First-principles data

Within r2SCAN+rVV10, a B atom (in B2H5; bonded to 3 H and B, and to 3 Ru of the surface) of reacted B2H6 (split into B2H5 (on Ru) and H (on Ru)) on adsorbate-free Ru(0001) (θ = 0.99 nm⁻²) (remark: other products may be lower) is found to have a smallest bond length d(B–H) of 1.27 Å, a largest bond length d(B–H) of 1.36 Å, a boron–boron bond length of 1.86 Å, a shortest B(adsorbate)–Ru(surface) bond length of 2.18 Å, a maximum B–Ru bond distance to the substrate of 2.43 Å and a height above the topmost non-hydrogen atom of the adsorbate-free surface of 1.7 Å.
Within r2SCAN+rVV10, a B atom (in B2H6; bonded to 3 H, and to O of the surface) of reacted B2H6 (rearranged) on a-Al2O3 functionalized with OH at 7.2 groups/nm² (θ = 0.90 nm⁻²) (remark: one small patch, and a learned potential made the glass; the surface is metastable, as it has a lower form; other products may be lower) is found to have a smallest bond length d(B–H) of 1.20 Å, a largest bond length d(B–H) of 1.33 Å, a B(adsorbate)-O(surface) bond distance of 1.48 Å and a height above the topmost non-hydrogen atom of the adsorbate-free surface of 0.5 Å.